Calculated properties

formula & system & theory & remark & result \\
\hline
wurtzite AlN co-doped with Ca (16.7% of cation sites) and Zr (16.7% of cation sites) & (0001) film, +1% biaxial strain, one Al₃₂Ca₈Zr₈N₄₈ SQS, single-domain & LDA & not checked against measurements & second-order elastic constant C11 260 GPa; second-order elastic constant C12 133 GPa; second-order elastic constant C13 119 GPa; second-order elastic constant C33 188 GPa; second-order elastic constant C44 85 GPa \\
polar orthorhombic (Pca21) Hf₀.₅Zr₀.₅O₂ with Ba on 6.25% of the cation sites and compensating vacancies on 3.12% of the O sites & fully relaxed, one Hf₁₅Zr₁₅Ba₂O₆₂ special quasirandom structure (SQS), single-domain, x_1 along the long axis and x_3 along P, with P referenced to fluorite & LDA & not checked against measurements & second-order elastic constant C11 370 GPa; second-order elastic constant C22 328 GPa; second-order elastic constant C33 333 GPa; second-order elastic constant C23 109 GPa; second-order elastic constant C13 118 GPa; second-order elastic constant C12 143 GPa \\
polar orthorhombic HfO₂ (space group Pca2_1) with 3.12% of the cations replaced by In and 3.12% by Ta & fully relaxed, one Hf₃₀InTaO₆₄ special quasirandom structure (SQS), single-domain, x_1 along the long axis and x_3 along P, with P referenced to fluorite & r2SCAN & not checked against measurements & second-order elastic constant C11 374 GPa; second-order elastic constant C22 413 GPa; second-order elastic constant C33 405 GPa; second-order elastic constant C23 133 GPa; second-order elastic constant C13 107 GPa; second-order elastic constant C12 143 GPa \\
polar orthorhombic (Pca21) Hf0.5Zr0.5O2 with Tm on 18.8% of the cation sites and compensating vacancies on 4.69% of the O sites & stress-free, one quasi-random Hf13Zr13Tm6O61 cell, single domain, axis 1 the long one and 3 along the polarization as counted from fluorite & r²SCAN+rVV10 & not checked against measurements; the polar phase is strongly distorted & second-order elastic constant C11 357 GPa; second-order elastic constant C22 388 GPa; second-order elastic constant C33 389 GPa; second-order elastic constant C23 136 GPa; second-order elastic constant C13 120 GPa; second-order elastic constant C12 140 GPa \\
polar orthorhombic (Pca21) Hf₀.₅Zr₀.₅O₂ with Y on 6.25% of the cation sites and compensating vacancies on 1.56% of the O sites & Hf₁₅Zr₁₅Y₂O₆₃ SQS (one configuration), (001) film, in-plane strain 0% biaxial, single domain, long axis labelled 1, polarization axis labelled 3 with its sense taken from the fluorite parent & LDA & not checked against measurements & second-order elastic constant C11 395 GPa; second-order elastic constant C22 390 GPa; second-order elastic constant C33 380 GPa; second-order elastic constant C23 134 GPa; second-order elastic constant C13 133 GPa; second-order elastic constant C12 166 GPa \\
polar orthorhombic (Pca21) HfO2 with uncompensated vacancies on 1.56% of the O sites & (001) film at -2% biaxial strain, Hf32O63 cell, single domain, axis 1 the long one and 3 along the polarization as counted from fluorite & r²SCAN+rVV10 & not checked against measurements & second-order elastic constant C11 477 GPa; second-order elastic constant C22 421 GPa; second-order elastic constant C33 428 GPa; second-order elastic constant C23 152 GPa; second-order elastic constant C13 147 GPa; second-order elastic constant C12 208 GPa \\
polar orthorhombic (Pca21) ZrO2 with Ti on 6.25% of the cation sites & (001) film at -2% biaxial strain, one quasi-random Zr30Ti2O64 cell, single domain, axis 1 the long one and 3 along the polarization as counted from fluorite & LDA & not checked against measurements & second-order elastic constant C11 458 GPa; second-order elastic constant C22 396 GPa; second-order elastic constant C33 406 GPa; second-order elastic constant C23 151 GPa; second-order elastic constant C13 148 GPa; second-order elastic constant C12 209 GPa \\
wurtzite GaN co-doped with Li (2.08% of cation sites) and Ti (4.17% of cation sites) & zero stress, single Ga₄₅Ti₂LiN₄₈ SQS, monodomain state & PBEsol & not checked against measurements & second-order elastic constant C11 327 GPa; second-order elastic constant C12 127 GPa; second-order elastic constant C13 96 GPa; second-order elastic constant C33 354 GPa; second-order elastic constant C44 86 GPa \\